Simulation summary

As₂SeO₆ (space group Ccce); r²SCAN (remark: doubtful: it relaxed to a cell whose proportions differ from the given one's by over 8%); average electron effective mass: 0.67 m₀
Mg2SnSiAs4 (space group I-42m); r²SCAN; density ρ: 4.062 g/cc; mean nearest-neighbour distance: 2.459 Å; a: 5.769 Å; unit-cell edge length c: 12.16 Å; average distance from the Mg site to its 4 nearest neighbors: 2.582 Å
Pb2ZnReO6 (space group I4/m); HSE; maximum spin magnetic moment on a single atom: 0.918 μ_B
AuAgIn2 (space group P3m1); WC (remark: doubtful); Fermi velocity averaged over the Fermi surface: 7.911 10⁵ m/s
Sc₃CoIn (space group P6₃/mmc); MACE-MPA-0 (machine-learned potential); polycrystalline shear modulus in the Voigt-Reuss-Hill approximation: 33.23 GPa; Young's modulus (Voigt–Reuss–Hill average): 84.47 GPa; elastic stiffness coefficient c11: 98.07 GPa; elastic stiffness coefficient c12: 39.13 GPa; elastic stiffness coefficient c13: 43.01 GPa; elastic stiffness coefficient c33: 107.3 GPa
Ag₂InGaGeO₆ (space group C2); GGA-PBEsol; E_f: -1.30 eV per atom
Cu₄Sb₄Se₃STe₄ (space group Pm), -2% biaxial strain in the (001) plane; HSE06+D3(BJ); calculated minimum direct energy gap: 0.947 eV
FeCuGe (space group Cmcm); PBEsol+DMFT; calculated bandgap: 0.00 eV
NbNi₂Al₃ (space group P4/mmm); PET-OMat-S (machine-learned potential); elastic stiffness coefficient c44: 114.4 GPa; Poisson's ratio (Voigt–Reuss–Hill average): 0.276; longitudinal sound velocity v_l (polycrystalline): 6.675 km s⁻¹; shear sound speed (polycrystalline): 3.710 km s⁻¹; Debye temperature from elastic wave velocities: 515.5 K
Ni3In2Se2 (space group R-3m), -1% biaxial strain in the (0001) plane; GGA-PBEsol; volume: 16.4 Å3/atom
GaAlPSb (space group Pmc2₁); GGA-PBEsol (remark: doubtful: the gap is so narrow that the bands may be inverted); directionally averaged hole effective mass (harmonic mean): 0.180 m₀
C (space group R3̄m), +2.4% shear strain between [1-100] and [11-20]; r2SCAN+rVV10 (remark: doubtful: the cell may not be fully relaxed); energy difference ΔE with respect to the unstrained lattice: 7.276 meV atom⁻¹; shearing stress (τ): 10.88 GPa